DFT results

[r²SCAN+rVV10] ScNbMn4 (R3m): net magnetic moment = 0.7 μB/atom
[DFT-r2SCAN] CuIr2O5 (Pc): net magnetic moment = 0.0 μB/atom